First-principles data

Within DD-PBE0 on HSE06 geometries, C on Al's site next to Ca on Al's site in α-Al2O3 (R-3c) (charge -3, spin 1/2, about C1 symmetry, nucleus: Ca with 6 O at 2.06 to 2.40 Å and 1 C at 2.75 Å, part of the defect, 2.75 Å from the atom with the most spin) (remark: the isotropic part lacks core polarization) is found to have an isotropic ⁴³Ca hyperfine coupling a of 0.64 MHz and an anisotropic ⁴³Ca hyperfine constant b (A∥ = a + 2b) of -0.13 MHz.
Within PBEsol on HSE06 geometries, the Ca-Hf pair (Ca_Al–Hf_Al) in wurtzite AlN (P63mc) (charge -1, spin 1/2, about C1 symmetry, nucleus: Ca with 4 N at 2.19 to 2.24 Å, part of the defect, 3.11 Å from the atom with the most spin) (remark: the isotropic part lacks core polarization) is found to have an isotropic ⁴³Ca hyperfine coupling a of -1.49 MHz and an anisotropic ⁴³Ca hyperfine constant b (A∥ = a + 2b) of -0.87 MHz.
The C-Ca pair (C_O–Ca_Hf) in monoclinic HfO2 (charge 0, spin 1, on the O site with 3 Hf at a mean 2.08 Å, about C1 symmetry, nucleus: Ca with 6 O at 2.16 to 2.36 Å and 1 C at 2.42 Å, part of the defect, 2.42 Å from the atom with the most spin) was studied in HSE06 (remark: the isotropic part lacks core polarization), where its isotropic ⁴³Ca hyperfine coupling a equals 0.20 MHz and its anisotropic ⁴³Ca hyperfine constant b (A∥ = a + 2b) equals -1.17 MHz.
Within r2SCAN on HSE06 geometries, Ca at the Si position in 4H-SiC (4H polytype, charge +1, spin 3/2, on the quasi-cubic site of Si, about Cs symmetry, nucleus: Ca with 5 C at 2.24 to 2.98 Å, part of the defect, 2.25 Å from the atom with the most spin) (remark: a state with opposed spins is lower; the ground state is unsure; the isotropic part lacks core polarization) is found to have an isotropic ⁴³Ca hyperfine coupling a of -3.59 MHz and an anisotropic ⁴³Ca hyperfine constant b (A∥ = a + 2b) of 0.49 MHz.